First-principles data

a free-standing (101) film of 8 cation layers cut from polar orthorhombic (Pca21) HfO2, polar axis c, at -3% biaxial strain, bare, faces named by its polarization as cut / r²SCAN+rVV10 (remark: not checked against measurements; the film left that phase as it relaxed, and what it became depends on the search) / effective coordination number in cation layer 7 (counted from the polarization's positive face): 6.3 / effective coordination number in cation layer 8 (counted from the polarization's positive face): 4.6
a free-standing (101) film of 8 cation layers cut from polar orthorhombic (Pca21) ZrO2, polar axis c, with 1 × (O replaced by 2 F) on each face per 37 Å² cell, faces named by its polarization as cut / r²SCAN+rVV10 (remark: not checked against measurements; the film left that phase as it relaxed, and what it became depends on the search) / effective coordination number in cation layer 7 (counted from the polarization's positive face): 6.4 / effective coordination number in cation layer 8 (counted from the polarization's positive face): 5.8
isolated slab with 8 metal-atom layers built from bulk P21/c Hf$_{0.5}$Zr$_{0.5}$O$_{2}$ in the (001) orientation, alternately stacked Hf and Zr planes, 2 F replacing one O at a coverage of 2 substitution(s) per 27 Å² cell on each face / r²SCAN+rVV10 (remark: not checked against measurements) / effective coordination number in cation layer 7 (counted from the face with the higher vacuum level): 6.8 / effective coordination number in cation layer 8 (counted from the face with the higher vacuum level): 6.6